HgIn in R-3m by PBEsol → a$_{hex}$ 3.603 Å, lattice parameter c (hexagonal setting) 13.104 Å
calcium and hafnium co-doped zinc blende Al$_{0.67}$Sc$_{0.33}$N, 2.08 at.% Ca and 2.08 at.% Hf on the cation sublattice, σ = 0, single SQS configuration, Al$_{30}$Sc$_{16}$HfCaN$_{48}$ by r2SCAN+rVV10 (remark: not checked against measurements) → a-axis lattice constant 4.560 Å
wurtzite ZnO containing 8.33 at.% calcium relative to total cations, (0001) epitaxial film, +3% biaxial strain, alloy modeled by one Zn$_{44}$Ca$_{4}$O$_{48}$ SQS by PBEsol (remark: not checked against measurements) → a-axis lattice constant 3.370 Å, lattice constant c 5.035 Å
random bcc W0.833Ti0.167 alloy by r2SCAN → lattice parameter (a) 3.165 Å, average Ti-Ti bond length, d$_{avg}$ 2.769 Å, average titanium-tungsten bond length 2.749 Å, average W-W bond length, d$_{avg}$ 2.736 Å
Li3Al2 in R-3m by r2SCAN → a$_{hex}$ 4.451 Å, lattice parameter c (hexagonal setting) 14.153 Å
orthorhombic PbIn$_{4}$Sr$_{3}$ in Cmcm, orthorhombic, cell setting with a < b < c by r2SCAN → cell parameter a 5.124 Å, lattice parameter b 11.878 Å, lattice parameter c 16.629 Å
TiO$_{2}$:Al (rutile, 2 Al_Ti + 1 V_O in 8 f.u.), (110) film with in-plane lattice fixed to RuO$_{2}$, most favorable arrangement found, space group Cm, No. 8, a ≤ b in the ideal rutile frame by PBEsol (remark: not checked against measurements) → a-axis lattice constant 4.471 Å, lattice parameter b 4.471 Å, lattice parameter c 3.094 Å, V$_{cell}$/Z 30.90 Å3, greatest deviation of any interaxial angle from 90° 2.0 deg
tetragonal RhTi$_{2}$ in I4/mmm, tetragonal by RPBE → cell parameter a 3.091 Å, lattice parameter c 9.9307 Å; vs lab value: a = 3.06, c = 9.81 Å (MoSi2 type, alloy with 30 at.% Rh)
orthorhombic Pd$_{3}$S in Cmcm, orthorhombic, lattice constants b < c < a by r2SCAN → cell parameter a 7.360 Å, lattice parameter b 5.351 Å, lattice parameter c 6.410 Å
B2 InLa by r2SCAN (remark: the lattice has imaginary phonons at 295 K in one or more functionals) → cell parameter a 3.958 Å; vs lab value: a = 3.985 Å (CsCl type, 298 K)
rutile-phase TiO$_{2}$, (001) film, in-plane lattice parameters shifted 50% of the way to those of RuO$_{2}$, space group P42/mnm, axes a ≤ b as in the ideal rutile cell by PBEsol (remark: not checked against measurements) → a-axis lattice constant 4.530 Å, lattice parameter b 4.530 Å, lattice parameter c 2.966 Å, V$_{cell}$/Z 30.43 Å3
Mg-Ti co-doped wurtzite Al$_{0.67}$Sc$_{0.33}$N with 2.08% Mg and 2.08% Ti on the cation sites, σ = 0, single SQS configuration, Al$_{30}$Sc$_{16}$TiMgN$_{48}$ by r2SCAN+rVV10 (remark: not checked against measurements) → a-axis lattice constant 3.274 Å, lattice constant c 4.987 Å
polar orthorhombic (Pca21) Hf0.5Zr0.5O2 with Lu on 6.25% of the cation sites and compensating vacancies on 1.56% of the O sites, (001) film at -2% biaxial strain, one quasi-random Hf15Zr15Lu2O63 cell by PBEsol (remark: not checked against measurements) → a-axis lattice constant 5.143 Å, lattice constant b 4.944 Å, lattice constant c 5.150 Å
B-substituted polar orthorhombic HfO$_{2}$ with B on 12.5% of cation sites and 3.12% of the O sites vacant to compensate it, σ = 0, single SQS configuration, Hf$_{28}$B$_{4}$O$_{62}$ by PBEsol (remark: not checked against measurements) → a-axis lattice constant 5.212 Å, lattice constant b 5.081 Å, lattice constant c 4.992 Å
wurtzite ZnO containing 8.33 at.% beryllium relative to total cations, σ = 0, single SQS configuration, Zn$_{44}$Be$_{4}$O$_{48}$ by HSE06 (remark: not checked against measurements) → a-axis lattice constant 3.200 Å, lattice constant c 5.144 Å
wurtzite AlN containing 8.33 at.% lanthanum relative to total cations, (0001) epitaxial film, +3% biaxial strain, alloy modeled by one Al$_{44}$La$_{4}$N$_{48}$ SQS by r2SCAN (remark: not checked against measurements) → a-axis lattice constant 3.279 Å, lattice constant c 4.980 Å